Computed values

Task: estimate the GGA-PBEsol result for Cl substituting for Al at the Σ3 (112)[1-10] symmetric tilt grain boundary in L1_2 Al3Sc (Γ = 1/1.64 atoms/nm²) (remark: not checked against measurements).
Answer: lowest segregation energy, referenced to a substitutional site in bulk Al3Sc (negative values favour segregation) -1.27 eV

Q: What does r2SCAN with semicore states give for an O atom (bonded to 2 In and 1 Zn at 1.93 to 2.12 Å) in amorphous In-Ga-Zn oxide (In:Ga:Zn = 4:2:3) (defect-free, quenched sample 4) (remark: such values missed their lab check; a learned potential made the glass; the sign means little, as η is near 1)?
A: The oxygen-17 quadrupolar coupling C_Q is 3.32 MHz.

Task: estimate the rev-vdW-DF2 result for Al in place of one Rh atom 4.3 Å below the Al/Rh-terminated RhAl(110) surface (remark: this method missed its lab check on pure metals; run without spin, though it may be magnetic).
Answer: substitution energy of Al for Rh relative to bulk Al and bulk Rh 2.64 eV

Q: What does DD-PBE0 + transition-state theory with r2SCAN prefactors give for interstitial H in amorphous InGaZnO4 (cooled at 270 K/ps) (168-atom sample no. 6) (remark: a learned potential made the glass; the activation energy is too high, to judge by measurements)?
A: The diffusion activation energy of the defect (charge state +1, 100–400 °C) is 1.30 eV and the Arrhenius pre-exponential of the diffusivity as log10(D0 in cm²/s), q = +1, T = 100–400 °C is -2.0.

Task: estimate the harmonic transition-state theory on RPBE//rev-vdW-DF2 result for the reaction TiCl* + H* → Ti* + HCl* on Si/Ti-terminated C54-TiSi2(131) (axes a < b < c) (remark: freeing the products takes more than this barrier; no saddle, and the path may rise further; a reactant or product has no intact minimum).
Answer: log10 of the site-normalized forward rate constant in s⁻¹ at unit coverages, 200 °C -7.7, log10 of the site-normalized forward rate constant in s⁻¹ at unit coverages, 300 °C -4.0 and log10 of the site-normalized forward rate constant in s⁻¹ at unit coverages, 400 °C -1.3

Task: estimate the HSE06 hybrid DFT result for the point defect Mg_i in ordered In0.125Al0.875N in Cm, no. 8 (chemically ordered alloy, elemental reservoirs (Δμi = 0 for all species)) (remark: a lower state may be missing; not checked against measurements).
Answer: defect formation energy with EF halfway between the VBM and CBM 2.59 eV, equilibrium charge state for a mid-gap Fermi level 2 e and formation energy E_f of the defect with charge +2 for a Fermi level at the top of the valence band -1.96 eV

Q: What does binary-encounter-Bethe (BEB) theory on Hartree-Fock orbitals with an ωB97M-V threshold give for gaseous Hf(OtBu)2 (name: bis(tert-butoxo)hafnium) (remark: not checked against measurements; Hartree-Fock's electronic state may differ from DFT's)?
A: The rate coefficient for ionization by electron impact (Maxwell–Boltzmann distribution, k_BT_e = 2 eV) is 2.3e-15 m³/s, the rate coefficient for ionization by electron impact (Maxwell–Boltzmann distribution, k_BT_e = 3 eV) is 1e-14 m³/s, the rate coefficient for ionization by electron impact (Maxwell–Boltzmann distribution, k_BT_e = 5 eV) is 4.7e-14 m³/s and the rate coefficient for ionization by electron impact (Maxwell–Boltzmann distribution, k_BT_e = 10 eV) is 2.1e-13 m³/s.

Task: estimate the HSE06 ΔSCF on r2SCAN+rVV10 geometries result for Si(111), with one H on each top Si atom.
Answer: BE(Si 2p3/2) relative to E_vac for interior atoms ~4 Å beneath the surface (single-line experimental calibration) 104.06 eV

Q: What does transition-state theory on r2SCAN+rVV10 give for a single Mo adatom on one layer of pseudomorphic W on Ru(0001) (remark: not checked against measurements; the added element's arrangement is assumed)?
A: The surface-diffusion hop rate per path, lowest-barrier direction, 25 °C is 1.5e+08 s⁻¹, the surface-diffusion hop rate per path, lowest-barrier direction, 100 °C is 1.1e+09 s⁻¹, the surface-diffusion hop rate per path, lowest-barrier direction, 250 °C is 1.1e+10 s⁻¹ and the surface-diffusion hop rate per path, lowest-barrier direction, 400 °C is 3.9e+10 s⁻¹.

Q: What does PBE0-D3(BJ)//ωB97X-D3(BJ) give for the gas-phase ion-pair formation e⁻ + SnMe3 → SnMe2⁺ + CH3⁻ + e⁻ (remark: not checked against measurements)?
A: The 0 K thermochemical threshold energy is 9.33 eV.

Q: What does ωB97M-V/SMD//B3LYP-D4 give for H3PO4-promoted Si–N bond cleavage by H2O in aqueous solution at a Si(OH)-NH corner of the silicon nitride model cage Si4(NH)6 (H on the other corners) (1 M etchant, 3 more waters treated explicitly, associative channel, distinct from the lowest-lying path found) (remark: this method missed its lab check; ωB97M-V's Si-N barriers are far below those from measured etch rates)?
A: The Gibbs free energy barrier at 25 °C (largest rise from the reactants or any preceding minimum) is 29.5 kJ mol⁻¹.

Task: estimate the transition-state theory on r2SCAN+rVV10 result for the reaction MoO2Cl2 → MoO2Cl2* (between the inhibitors) at a full inhibitor layer of acetylacetone (enol) (bound by Hacac → C5H7O2* + ½ H2; 2.7 per nm²) on clean (110) surface of tungsten (1.48 nm² slab cell, gas phase at 10 Pa) (remark: not checked against measurements; from a constrained structure, not a true saddle; the top may be a constrained point on the way into the layer; with estimated vibrations).
Answer: log10(ν / s⁻¹) of the reaction out of the adsorbed state at 400 °C 12.2 and log10 of the rate constant from the adsorbed state in s⁻¹ at 400 °C 9.0

Q: What does a collision-limit estimate on ωB97M(2)//PBE0-D3(BJ) give for the gas-phase reaction Cu(hfac)2(PH3) → Cu(hfac)2 + PH3 (hfac: hexafluoroacetylacetonato) (remark: not checked against measurements)?
A: The common logarithm of an upper bound on the high-pressure-limit rate constant in s⁻¹ at 200 °C is 12.9.

Q: What does LAK + Boltzmann transport with a constant mean free path give for L12 Ni3Sn (DFT-r2SCAN optimised crystal structure) (remark: not checked against measurements)?
A: The transverse Lorentz-force magnetoresistance Δρ/ρ (mean over three axes, B × MFP = 100 T nm) is 0.91 %, the transverse Lorentz-force magnetoresistance Δρ/ρ (mean over three axes, B × MFP = 1000 T nm) is 34 %, the relative resistivity change from orbital motion in a longitudinal magnetic field, averaged over three axes at Bℓ = 100 T nm is 0.17 % and the relative resistivity change from orbital motion in a longitudinal magnetic field, averaged over three axes at Bℓ = 1000 T nm is 2.5 %.

Task: estimate the B2GP-PLYP-D3(BJ)//ωB97X-D3(BJ) result for gaseous CoH (name: cobalt monohydride) (remark: not checked against measurements; spin-contaminated; an electronic state is unsure).
Answer: vertical IE 7.49 eV, ionization energy (adiabatic) 7.50 eV and vertical electron affinity 0.67 eV

Task: estimate the r2SCAN ΔSCF on r2SCAN+rVV10 geometries result for a C atom (in C8H10O2Ru; bonded to O and Ru, and to Pt of the surface; one of 2 alike) of the adsorbed product of the step Ru(dmbd)(CO)3 → Ru(dmbd)(CO)2* + CO* (dmbd = 2,3-dimethylbutadiene) on pristine platinum (111) substrate (θ = 0.94 nm⁻²) (remark: its lab check passed, but had no case like this; the program warned about the relaxation's electronic state; the product may have lower forms).
Answer: C 1s core-level binding energy (CLBE, Fermi-level reference, aligned to one measured peak) 285.81 eV

Task: estimate the PBEsol on HSE06 geometries result for interstitial N in α-quartz SiO2 in P3221 (charge -2, spin 1/2, about C1 symmetry, nucleus: Si with 4 O at 1.68 to 1.74 Å and 1 N at 1.76 Å, 1.76 Å from the atom with the most spin) (remark: this charge is never the stable one; the isotropic part lacks core polarization).
Answer: Si-29 contact hyperfine constant 27.8 MHz and ²⁹Si dipolar hyperfine coupling T (A∥ = a_iso + 2T) -3.11 MHz

Task: estimate the r2SCAN meta-GGA result for a Ga atom (bonded to 4 O; 2.98 Å from the defect) at interstitial H (charge +1; as a hydroxyl; nearest metals Ga at 2.4 Å, Zn at 2.5 Å, Ga at 2.7 Å, Ga at 2.8 Å and Zn at 2.8 Å) in amorphous oxide of Ga and Zn in the atomic ratio 2:1 (remark: such values missed their lab check; a learned potential made the glass).
Answer: ⁷¹Ga C_Q 13.0 MHz and η (EFG) 0.18

Q: What does scalar-relativistic Hartree-Fock give for an isolated pair of neutral F and I atoms (lowest electronic state found, classical scattering by the repulsive part of the potential, by centre-of-mass energy) (remark: not checked against measurements)?
A: The transport cross section at 100 eV is 3.28 Å², the transport cross section at 300 eV is 2.03 Å², the transport cross section at 1000 eV is 0.985 Å² and the transport cross section at 3000 eV is 0.456 Å².

Q: What does ωB97X-D3(BJ) give for gaseous PbI2⁺ (doublet, rearranged, cation of: lead diiodide)?
A: The closest Pb-I distance is 2.793 Å and the I–Pb–I angle is 69 °.

Task: estimate the harmonic transition-state theory on r2SCAN+rVV10//rev-vdW-DF2 result for the surface reaction CH3CH2C(O)CHCHC(ads) + O(ads) → CH3CHC(O)CHCHC(ads) + OH(ads) on Rh(211) (remark: the same calculation in rev-vdW-DF2 missed its lab check on barriers; the slab's lower magnetic state isn't used).
Answer: log10 of the site-normalized forward rate constant in s⁻¹ at unit coverages, 200 °C 3.0, log10 of the site-normalized forward rate constant in s⁻¹ at unit coverages, 300 °C 4.8, log10 of the site-normalized forward rate constant in s⁻¹ at unit coverages, 400 °C 6.1 and log10 of the site-normalized backward rate constant in s⁻¹ at unit coverages, 300 °C 0.1

Task: estimate the rev-vdW-DF2 with HSE06 band edges result for the point defect W_Hf in ordered Hf0.5Zr0.5O2 in P-1, no. 2 (chemically ordered alloy, elemental reservoirs (Δμi = 0 for all species)) (remark: not checked against measurements).
Answer: defect formation energy with EF halfway between the VBM and CBM 4.79 eV and equilibrium charge state for a mid-gap Fermi level 2 e

Q: What does optB88-vdW//r2SCAN+rVV10 give for the reaction Co(CO)3(NO) → Co(CO)3* + NO* on clean (111) surface of copper (supercell area of 0.88 nm²) (remark: r2SCAN+rVV10 missed its lab check on barriers; a structure isn't fully relaxed)?
A: The activation barrier from the adsorbed state is 0.29 eV and the saddle-point energy relative to the isolated reactants is -0.24 eV.

Task: estimate the ωB97M(2)//PBE0-D3(BJ) result for the gas-phase reaction CH2CHCHCHCCH → CH2CCHCHCCH + H.
Answer: reaction enthalpy ΔrH at T = 298 K 404.8 kJ mol⁻¹

Q: What does HSE06 on r2SCAN geometries give for an O atom (bonded to 1 In and 2 Ga at 1.85 to 2.08 Å) (the higher in coupling of 2 such) in amorphous In-Ga-Zn oxide (In:Ga:Zn = 1:4:1) (defect-free, quenched sample 2) (remark: such values missed their lab check; a learned potential made the glass)?
A: The oxygen-17 quadrupolar coupling C_Q is 6.87 MHz.

Q: What does binary-encounter-Bethe (BEB) theory on Hartree-Fock orbitals with an ωB97M-V threshold give for gaseous Al(nPr)Cl (name: chloro(propyl)aluminium) (remark: not checked against measurements)?
A: The rate coefficient for ionization by electron impact (Maxwell–Boltzmann distribution, k_BT_e = 2 eV) is 6.6e-16 m³/s, the rate coefficient for ionization by electron impact (Maxwell–Boltzmann distribution, k_BT_e = 3 eV) is 4e-15 m³/s, the rate coefficient for ionization by electron impact (Maxwell–Boltzmann distribution, k_BT_e = 5 eV) is 2.2e-14 m³/s and the rate coefficient for ionization by electron impact (Maxwell–Boltzmann distribution, k_BT_e = 10 eV) is 1.1e-13 m³/s.

Q: What does r2SCAN ΔSCF on r2SCAN+rVV10 geometries give for a surface Hf atom (bonded to 6 O, and to O of the adsorbate; 1.6 Å below the adsorbate-free surface's top heavy atom; one of 2 alike) beside the adsorbed product of the step O-H* + MoO2Cl2 → O-MoO2Cl* + HCl on OH-terminated m-HfO2(-111) (terminal OH: 2.3 nm⁻², bridging OH: 2.3 nm⁻²) (θ = 0.76 nm⁻²) (remark: its lab check passed, but had no case like this; its calibration, in a metal, may not carry over; the product may have lower forms; less sure for a transition metal in a compound)?
A: The Hf 4f7/2 binding energy (referenced to the vacuum level of the adsorbate-free surface, calibrated to one measured line) is 21.49 eV.

Q: What does r2SCAN+rVV10 give for the short-circuited Cr/PbTiO3/Cr heterostructure (tetragonal P4mm film, all layers (001)-oriented) (17 cation planes thick, ending in PbO, bcc Cr strained to fit the film, abrupt single-domain model, planes counted from the interface that the polarization points away from) (remark: not checked against measurements)?
A: The out-of-plane polar offset Δz(cation–anion) at cation plane 7 is 0.48 Å, the out-of-plane polar offset Δz(cation–anion) at cation plane 8 is 0.35 Å, the out-of-plane polar offset Δz(cation–anion) at cation plane 9 is 0.48 Å, the out-of-plane polar offset Δz(cation–anion) at cation plane 10 is 0.34 Å, the out-of-plane polar offset Δz(cation–anion) at cation plane 11 is 0.48 Å and the out-of-plane polar offset Δz(cation–anion) at cation plane 12 is 0.34 Å.

Q: What does r2SCAN meta-GGA give for C on B's site next to a vacancy of B in BN in F-43m (charge -2)?
A: The Bader charge on a single N atom at 2.8 Å from the defect centre is -2.20 e, the average partial charge from Bader analysis of 4 boron atoms 3.3 Å away from the defect center is 2.20 e and the Bader charge on a single B atom at 3.8 Å from the defect centre is 2.20 e.

Q: What does r2SCAN meta-GGA give for an interstitial N2 molecule in amorphous In-Ga-Zn oxide (In:Ga:Zn = 5:1:6) (Fermi level at the conduction band minimum, against N2 gas) (remark: a learned potential made the glass; not checked against measurements; without dispersion)?
A: The standard deviation of the formation energy across sites adjacent to voids in charge state 0 is 0.29 eV.

Q: What does HSE06 on r2SCAN geometries give for heavily germanium-doped 3C-SiC (F-43m, doping concentration 1.5×10²¹ cm⁻³, 3.12% C-site substitution) (non-SOC calculation, ordered array of neutral impurities, host at its undoped r2SCAN lattice constants) (remark: not checked against measurements)?
A: The shift of the conduction band minimum on doping, referenced to the host atomic cores is -0.027 eV, the remaining spectral weight at the bottom of the conduction band is 98 % and the projection of the CBM state onto Ge is 2.6 %.

Q: What does rev-vdW-DF2 give for the Mo(CO)6 adsorbate on Mo(321) (remark: this method missed its lab check on binding energies; some starts fell apart, so it may be short-lived)?
A: The ΔG_ads (harmonic approximation, 200 °C, 10 Pa) is -3.91 eV, the ΔG_ads (harmonic approximation, 300 °C, 10 Pa) is -3.58 eV and the ΔG_ads (harmonic approximation, 400 °C, 10 Pa) is -3.25 eV.